At the r2SCAN level, gallium nitride in #186 (wurtzite structure, in shear on (10-10) along [-12-10], other stresses relaxed) shows a d_min(Ga–N) at peak stress (neighbor pairs of the unstrained lattice) of 1.92 Å and a largest separation of initially neighbouring gallium and nitrogen atoms at the highest stress reached of 2.02 Å.